Q: What does r2SCAN+rVV10 give for Au12HgSn6 (R-3)?
A: The hyperbolic bandwidth is 0.00 eV, the chroma is 3, the L* is 86, the color coordinate a* is 0.00, the b* value is 3 and the minimum plasma energy over polarizations is 3.64 eV.